crystal; symmetry; case; method; remark; anisotropic ¹⁹³Ir hyperfine constant b (A∥ = a + 2b) [MHz]
rutile GeO₂; P4₂/mnm; Ir_{Ge}, charge 0, spin 1/2, about D2h symmetry, nucleus: Ir with 6 O at 1.94 to 1.97 Å, part of the defect and with the most spin; DD-PBE0 on HSE06 geometries; "transition-metal guests' couplings missed their lab check; the orbital term is left out, and may be large; the isotropic part lacks core polarization"; -22.5
ZnO; -; Ir_{Zn}, charge 0, spin 3/2, about C3v symmetry, nucleus: Ir with 4 O at 2.13 to 2.15 Å, part of the defect and with the most spin; DD-PBE0 on HSE06 geometries; "transition-metal guests' couplings missed their lab check; the orbital term is left out, and may be large; the isotropic part lacks core polarization"; 0.92
β-Ga2O3; C2/m; Ir on Ga's site, charge +2, spin 1, on the Ga site with 6 O at a mean 2.00 Å, about Cs symmetry, nucleus: Ir with 6 O at 1.91 to 2.01 Å, part of the defect and with the most spin; DD-PBE0 on HSE06 geometries; "transition-metal guests' couplings missed their lab check; the orbital term is left out, and may be large; the isotropic part lacks core polarization"; 10.7